Calculated properties

1. silicon carbodiimide nitride (Aea2), Co interstitial, μ_i = μ_i(pure element) for every species: rev-vdW-DF2 with HSE06 band edges (remark: a lower state may be missing; not checked against measurements) defect formation energy at mid-gap 2.64 eV, thermodynamically stable charge state at E_F = E_VBM + E_g/2 0.00 e
2. rhombohedral yttrium oxyfluoride (R-3m), Pd interstitial, μ_i = μ_i(pure element) for every species: DFT-HSE06 (remark: a lower state may be missing; a hybrid suits this metal reservoir poorly; not checked against measurements) defect formation energy at mid-gap 4.34 eV, thermodynamically stable charge state at E_F = E_VBM + E_g/2 0.00 e, formation energy E_f of the defect with charge +4 for a Fermi level at the top of the valence band -3.42 eV, formation energy E_f of the defect with charge +3 for a Fermi level at the top of the valence band -2.35 eV, formation energy E_f of the defect with charge +2 for a Fermi level at the top of the valence band -1.09 eV, formation energy E_f of the defect with charge +1 for a Fermi level at the top of the valence band 1.03 eV